With r2SCAN with HSE06 band edges + a hydrogenic model with r2SCAN's band mass, we obtain for a substitutional zinc impurity at the aluminum site (Zn(Al)) in cubic AlGa3P4 [#215] (atomically ordered alloy, growth limit most favourable to defect formation, zinc and aluminum chemical potentials of -0.2 and -1.1 eV, respectively, measured from the elements) (remark: not checked against measurements) a formation energy with Fermi level at valence band top (charge 0) of 1.00 eV. With r2SCAN+rVV10//rev-vdW-DF2, we obtain for the reaction SiH3* → SiH2* + H* on Pt(111) (remark: the same calculation in rev-vdW-DF2 missed its lab check; the saddle is mainly another motion than the bond's breaking) an activation barrier from the adsorbed reactant of 0.00 eV. With ωB97M-V/SMD//B3LYP-D4, we obtain for the aqueous cleavage of the Zn-O bond of Zn(OH)(H2O)2-OSn(OH)3 (a cluster model of an oxide of In, Ga, Zn or Sn, such as IGZO or ITO) by H2O2 (keeping its O-O bond) (3 additional explicit H₂O, etchant at 1 mol L⁻¹, path starting with binding of the new group at the metal center) (remark: this method missed its lab check; the change with temperature is unreliable; the metal has fewer neighbors than in many solids, so may react far more easily than its film; the metal may hold too few waters; ωB97M-V's barriers on metals are below measured ones; forms with a further bridge, which can be much lower, were left out) a Gibbs energy barrier at 80 °C (largest rise from the reactants or any minimum reached first) of 35.5 kJ/mol and a log10 of the Eyring rate per bond in s⁻¹ (80 °C, 1 mol/L of etchant) of 7.6. With r2SCAN with a full core hole, we obtain for an O atom (of a hydroxyl; neighbours Ga at 2.00 Å (which has 6 O), In at 2.14 Å (6 O); H at 0.979 Å; 0.98 Å from the defect) at interstitial H (charge +1; as a hydroxyl; nearest metals Ga at 2.5 Å, In at 2.5 Å, Ga at 2.7 Å, In at 2.7 Å and Ga at 3.0 Å) in amorphous indium gallium oxide with an atomic In:Ga ratio of 3:1 (remark: such values missed their lab check; a learned potential made the glass; includes a lasting rearrangement of the glass) a shift of the onset of the O K-edge absorption (relative to the same atom without the defect) of 1.59 eV and a shift of the centroid of the O K-edge absorption (relative to the same atom without the defect) of 0.67 eV. With r2SCAN meta-GGA, we obtain for InAlP2 in the P-4m2 structure with 3.12% substitution of In by Be (3.4×10²⁰ cm⁻³) (neutral dopants arranged periodically in an ordered alloy, fixed undoped r2SCAN cell, without spin-orbit interaction) (remark: the same calculation in HSE06 missed its lab check) a calculated change in the band gap (undoped host with as many holes in jellium) of 0.014 eV, an optical effective mass (undoped host with as many holes in jellium) of 0.590 m_e and a unscreened plasma energy (undoped host with as many holes in jellium) of 0.892 eV. Calculations on an O atom (bonded to 2 In and 1 Ga; 3.81 Å from the defect) at an O vacancy holding one H (charge -1; as H on metal; the missing O was bonded to 2 Ga; nearest metals Ga at 1.4 Å, Ga at 1.7 Å, Ga at 2.6 Å, In at 2.9 Å and In at 3.5 Å) in amorphous In-Ga oxide (In:Ga = 1:2) with LAK on r2SCAN geometries (remark: such values missed their lab check; a learned potential made the glass; metals trap two of the electrons, and in HSE06 such forms are almost never as stable as charge +1) yield a quadrupole coupling C_Q of ¹⁷O of 4.88 MHz. With r2SCAN meta-GGA, we obtain for a substitutional phosphorus impurity at the tellurium site (P(Te)) in cadmium telluride (charge -1, Td symmetry, atom: the defect's P, with 4 Cd as neighbours) an on-site force constant (stiffest axis, with all other atoms held) of 9.40 eV/Å², an on-site force constant (middle axis, with all other atoms held) of 9.35 eV/Å² and an on-site force constant (softest axis, with all other atoms held) of 9.32 eV/Å². Calculations on an In atom (bonded to 5 O; to 6 O without the defect; 2.89 Å from the defect) at an O vacancy holding two H (charge +2; as one H on metal and a hydroxyl; the missing O was bonded to 3 In; nearest metals In at 2.2 Å, In at 2.3 Å, In at 2.4 Å, In at 3.2 Å and In at 3.2 Å) in In2O3 in the amorphous state with LAK on r2SCAN geometries (remark: such values missed their lab check, which had only other elements; a learned potential made the glass) yield a quadrupole coupling C_Q of ¹¹⁵In of -329 MHz. Calculations on an O atom (neighbours Ga at 1.83 Å (which has 4 O), Zn at 1.92 Å (4 O), In at 2.09 Å (6 O)) in a-InGaZnO (In:Ga:Zn = 1:1:4) (pristine, quenched model 6) with r2SCAN ΔSCF (remark: not checked against measurements; a learned potential made the glass) yield a core-level O 1s binding-energy shift (relative to its element's mean in the defect-free film) of 0.40 eV. Calculations on an O atom (neighbours Ga at 1.86 Å (which has 3 O), Zn at 1.99 Å (4 O), In at 2.09 Å (5 O); 2.78 Å from the defect) at an O vacancy (charge 0; the missing O was bonded to 2 Ga and 1 Zn; nearest metals Ga at 1.3 Å, Ga at 1.5 Å, Zn at 3.1 Å, Ga at 3.9 Å and In at 3.9 Å) in a-InGaZnO4 at a low density of 5.24 g/cm³ (1 eV broadening applied, energy calibrant: measured ZnO peak) with r2SCAN with half a core hole (remark: not checked against measurements; a learned potential made the glass) yield a peak cross-section of the O K-edge absorption (1st of 4 peaks) of 1.01 Mb, a peak cross-section of the O K-edge absorption (2nd of 4 peaks) of 0.80 Mb, a peak cross-section of the O K-edge absorption (3rd of 4 peaks) of 0.81 Mb and a peak cross-section of the O K-edge absorption (4th of 4 peaks) of 0.54 Mb. Calculations on an O atom (bonded to 1 Si at 1.68 Å, 2 Hf at 2.18 to 2.26 Å and 1 Ti at 2.34 Å; bonded to the added Si; 2.3 Å into the monoclinic HfO2(010) from the electrode's outer plane) at Si on Hf's site (3.1 Å into the monoclinic HfO2(010) from the electrode's outer plane) in a stack of MIM structure with a monoclinic HfO2(010) dielectric and TiN(001) electrodes with PBEsol ΔSCF on r2SCAN geometries (remark: atoms' shifts narrowly missed their lab check; one small model of the interface; the stack has a lower, rebuilt form; includes a wider rearrangement of the stack; the oxide's binding energies are probably too high) yield a core-level O 1s binding energy (from the Fermi level, calibrated to one measured line) of 532.69 eV. With r2SCAN+rVV10, we obtain for the band of the bend of CH bonded to two C and Ru (mixed with the C-C stretch of CH bonded to two C and Ru; the 3rd highest in wavenumber of 6 such; 2 modes per cell) at the reacting site after the step RuCp2 → Ru(C5H5)* + C5H5* on bare Rh(111) (1.0 nm² cell) (remark: the product may have lower forms) a share of the named motion in the band of 75 %. Calculations on the reaction Al-O + NH3 → Al-NH2 + H-O of one molecule with one Al-O bond in amorphous LaAlO3 (at one 1.78 Å bond picked for a low transition state and for a low product, with the attacked Al bonded to 4 O, and the leaving O to 3 Al and 1 La at angles of 91°, 92° and 175° to the bond) with r2SCAN+rVV10 (remark: this method missed its lab check on reaction energies; a learned potential made the glass; other bonds change too; the search is unsure in glasses with a metal) yield a reaction energy (from the free gas and the empty glass, negative if favourable) of -0.10 eV. Calculations on an unsupported 8-cation-layer (011) slab cleaved from ferroelectric o-ZrO2 (Pca21) (bulk P along [001], NH3 surface density of 3 per 38 Å² on each of the two faces) with one-shot HSE06 on r2SCAN+rVV10 orbitals and geometries (remark: not checked against measurements; the bare film is only metastable; it may have no barrier to the lower form; some molecules are loosely bound and turn easily; sensitive to the arrangement of H; only metastable) yield a change in ionisation energy from the bare film (from the bulk band edge, mean of both faces) of -0.90 eV. Calculations on the reaction of the OH⁻ anion with Si(OH)F2–OSiH3 (model compound for SiO2) that cleaves the Si–O linkage in water (etchant 1 mol dm⁻³, 1 additional explicit solvent water, associative mechanism) with ωB97M-V/C-PCM//B3LYP-D4 (remark: this method missed its lab check; with so few waters the separated reactants lie too high, so the etchant seems too reactive) yield a Gibbs energy of the reactant complex relative to the separated reactants (25 °C) of -77.3 kJ/mol, a Gibbs energy of the first transition state relative to the separated reactants (Si-O forms and 2 H transfers, 25 °C) of -19.0 kJ/mol, a Gibbs energy of the intermediate relative to the separated reactants (adduct, 25 °C) of -101.1 kJ/mol, a Gibbs energy of the second transition state relative to the separated reactants (Si-O breaks and H transfer, 25 °C) of -42.8 kJ/mol and a Gibbs energy of the product complex relative to the separated reactants (25 °C) of -92.0 kJ/mol. Calculations on the aqueous conversion of [Mn(C2H4NO2)2(H2O)2] (distorted octahedral, sextet, ligand bound by 2 amine N and 2 carboxyl O) to [Mn(C2H4NO2)2(H2O)3] (octahedral, sextet, ligand bound by 1 amine N and 2 carboxyl O) (balanced by liquid water; ligand, in any protonation state: glycinate) with r2SCAN-D4/SMD//B3LYP-D4 with no outer waters (remark: not checked against measurements) yield a standard Gibbs energy change at 25 °C of 12.0 kJ/mol. Calculations on F-doped anatase TiO2 (I41/amd) with 0.781% of the O sites substituted (4.6×10²⁰ cm⁻³) (periodic neutral impurities, r2SCAN lattice of the undoped host, spin-orbit coupling neglected) with LAK on r2SCAN geometries (remark: not checked against measurements) yield a Fermi level above the conduction band edge (undoped host with as many electrons in jellium) of 0.206 eV. With transition-state theory with Eckart tunneling on PBE0-D3(BJ)//ωB97X-D3(BJ), we obtain for Al(CH3CH(CH3)O)(CH3O)(CH3) + CH3OH → Al(CH3CH(CH3)O)(CH3O)2 + CH4 (gas phase) (remark: the same calculation in ωB97M-V missed its lab check on rates; overstated, as the saddle lies below the reactants) a log10 of the rate constant in cm³ molecule⁻¹ s⁻¹ (100 °C, high-pressure limit) of -12.6, a log10 of the rate constant in cm³ molecule⁻¹ s⁻¹ (200 °C, high-pressure limit) of -13.1, a log10 of the rate constant in cm³ molecule⁻¹ s⁻¹ (300 °C, high-pressure limit) of -13.4 and a log10 of the rate constant in cm³ molecule⁻¹ s⁻¹ (400 °C, high-pressure limit) of -13.5. Calculations on La in solid solution in trigonal diniobium nitride [#162] (Δμi ≤ 0 and vacancy E_f ≥ 0 as the only bounds on the rich limits, no limits from other compounds) with PBEsol on r2SCAN geometries (remark: the same calculation in r2SCAN missed its lab check) yield an equilibrium activation energy of diffusion by Nb vacancies, from its most stable site (Nb-rich) of 6.01 eV and an equilibrium activation energy of diffusion by Nb vacancies, from its most stable site (N-rich) of 4.40 eV. Calculations on the reaction Ti(CH3CH(CH3)O)2* → Ti(CH3CH(CH3)O)(CH3C(CH3)O)* + H* on Si/Ti-terminated Ti5Si3(0001) with r2SCAN+rVV10//rev-vdW-DF2 (remark: this method puts whole depositions too far uphill; run without spin, with rev-vdW-DF2's change with spin added; the program warned about an electronic state) yield a reaction energy (each species adsorbed separately) of -1.26 eV. Calculations on TaF on Si-precovered (15.7 nm⁻²), Si-terminated TaSi2(10-12) (lateral cell area: 1.53 nm²) with RPBE//rev-vdW-DF2 (remark: the same calculation in rev-vdW-DF2 missed its lab check on clean surfaces; the layer has a lower arrangement that the search missed; the layer is metastable) yield a formation energy (against Ta(s), HF(g) and H2(g)) of -2.00 eV. With PBEsol + harmonic transition-state theory on rescaled r2SCAN geometries and vibrations, we obtain for helium hopping between interstitial positions in orthorhombic titanium monosilicide [#62] (transport along [001], the axis of lowest mobility) (remark: not checked against measurements) a log10 of the diffusivity in m²/s (100 °C) of -20.3, a log10 of the diffusivity in m²/s (400 °C) of -14.1, a log10 of the diffusivity in m²/s (800 °C) of -11.3, an activation energy of diffusion (Arrhenius slope at 400 °C) of 1.01 eV and a log10 of the diffusion prefactor D0 in m²/s (400 °C) of -6.6. With r2SCAN meta-GGA, we obtain for a Ga atom (bonded to 4 O; to 5 O without the defect; 2.22 Å from the defect) at an O vacancy (charge 0; the missing O was bonded to 2 Ga and 2 Zn; nearest metals Zn at 2.1 Å, Ga at 2.2 Å, Ga at 2.2 Å, Zn at 2.3 Å and Ga at 3.5 Å) in amorphous gallium zinc oxide with an atomic Ga:Zn ratio of 2:1 (remark: not checked against measurements; a learned potential made the glass; with the core hole its sign may differ) an initial-state Ga 1s binding-energy shift (relative to its element's mean in the defect-free film) of -0.19 eV and an initial-state Ga 1s binding-energy shift (relative to the same atom without the defect) of 0.22 eV. With r2SCAN+rVV10, we obtain for the band of the C-H stretch of CH bonded to two C and two Ta (4 modes per cell) at the reacting site after the step RuCp2 → Ru(C5H5)* + C5H5* on bare Ta(110) (1.2 nm² cell) (remark: not checked against measurements; the product may have lower forms) an infrared intensity (per cell, field normal to the surface) of 1.1 km/mol.